Formula	Case	Theory	Remark	Transition-state energy relative to the gas-phase reactant [eV]
IrF6(ads) → IrF5(ads) + F(ads) on Ir(111) at a Si precoverage of 7.8 nm⁻²	slab cell with a surface area of 1.03 nm²	optB88-vdW//rev-vdW-DF2	the same calculation in rev-vdW-DF2 missed its lab check on clean surfaces' barriers; the surface itself rearranges; further bonds break past the saddle; the top lies below the separated reactants or products	-4.72
surface decomposition of SiBr3I* to SiBr3* + I* on the Si termination of tetragonal-phase MoSi2(112)	-	rev-vdW-DF2	this method missed its lab check	-0.58
loss of one O atom from adsorbed CO2 to the Rh(211) surface, leaving CO* and O*	-	RPBE//rev-vdW-DF2	-	0.94
reaction NH3* → NH2* + H* on Ru(0001) precovered with 2.0 tmm per nm²	1.02 nm² cell, tmm: trimethylenemethane	optB88-vdW//rev-vdW-DF2	the same calculation in rev-vdW-DF2 missed its lab check on clean surfaces' barriers; any barrier to entering the layer is left out	0.27
dissociation of adsorbed AlF2I into adsorbed AlFI and F on the Al/Ni-terminated NiAl(110) surface	-	rev-vdW-DF2	this method missed its lab check; the top lies below the separated reactants or products	-1.31
dissociation of adsorbed SiHCl3 into adsorbed SiCl3 and H on the Co/Si-terminated CoSi(100) surface	-	optB88-vdW//rev-vdW-DF2	the same calculation in rev-vdW-DF2 missed its lab check; it probably has a faster way to split; an earlier saddle may be higher; further bonds break past the saddle	-1.04
reaction Mo(C6H6)2* → Mo(cyclo[CCHCHCHCHCH])(C6H6)* + H* on Mo(110) precovered with 4.6 O per nm²	slab cell with a surface area of 1.75 nm²	r²SCAN+rVV10//rev-vdW-DF2	the same calculation in rev-vdW-DF2 missed its lab check on clean surfaces' barriers; any barrier to entering the layer is left out	-1.35
reaction SiO* → O* + Si* on Ru/Si-terminated CsCl-type RuSi(110)	-	rev-vdW-DF2	this method missed its lab check	-1.15
the reaction SiH3CH3* → CH3* + SiH3* on Si-terminated TaSi2(10-12)	-	rev-vdW-DF2	this method missed its lab check; only an estimate, as no saddle converged; a reactant or product has no intact minimum; further bonds break past the saddle	0.36
reaction Si2Cl6* → 2 SiCl3* on Si-terminated NbSi2(10-12) precovered with 3.9 CH3O per nm²	slab cell with a surface area of 1.53 nm²	r²SCAN+rVV10//rev-vdW-DF2	the same calculation in rev-vdW-DF2 missed its lab check on clean surfaces' barriers; the surface itself rearranges; the layer rearranges into a higher form than its reference, and a lower one may exist; only an estimate, as no saddle converged	0.23
surface reaction AlH(CH3)2_ads → AlH(CH3)_ads + CH3_ads at the Al/Rh-terminated (110) surface of RhAl	-	optB88-vdW//rev-vdW-DF2	the same calculation in rev-vdW-DF2 missed its lab check; only an estimate, as no saddle converged	-2.08
the reaction Cu(acac)2* → Cu(CH3C(O)CHC(CH2)O)(acac)* + H* on Al-terminated θ-CuAl2(001) precovered with 3.8 CH3 per nm²	1.83 nm² cell, acac: acetylacetonate	RPBE//rev-vdW-DF2	the surface itself rearranges; the search may have missed a lower arrangement of the layer	0.01